Computed values

At the r2SCAN meta-GGA level, Rb2Sn3Te5 (C2/m) shows a modulus of rigidity (Hill average) of 8.27 GPa, an isotropic Young's modulus in the Voigt–Reuss–Hill (VRH) scheme of 21.34 GPa, an isotropic Poisson ratio (VRH) of 0.291, an aggregate compressional wave velocity VP of 2.403 km s⁻¹ and an isotropic aggregate VS of 1.305 km s⁻¹. At the r2SCAN meta-GGA level, KCuGaF₆ (C2) shows a reflectivity at 589 nm of 3.401 %, an optical constant n at 589 nm of 1.452, a k at 589 nm of 0.000, an optical constant n at 193 nm of 1.456 and a k at 193 nm of 0.038. At the r2SCAN meta-GGA level, CaTiPb₂O₆ (F4̄3m) (constrained to the SrTiPb₂O₆ lattice) (remark: doubtful) shows a direction-averaged hole mass mh (harmonic mean) of 1.399 mₑ. At the PET-MAD-S 1.6 (machine-learned potential) level, TaMoCN (P3m1) (ordered, space group P3m1, 19% unlike pairs) shows a ΘD (elastic) of 571.2 K. At the r2SCAN-L level, Nb₄FeIr₃ (I4/mmm) shows a DOS near EF (about ±0.2 eV) of 1.010 states/eV per atom. According to mBEEF, BaYSe₂Cl (P4/mmm) has a direction-averaged hole mass mh (harmonic mean) of 0.584 mₑ. At the r2SCAN+rVV10 level, Sc4PtPd2Zn (R-3m) shows a calculated electronic band gap of 0.00 eV. At the PET-OMat-S (machine-learned potential) level, SrAu₂Se₂ (C2/c) (remark: doubtful) shows a volume per atom of 26.8 Å^3/atom.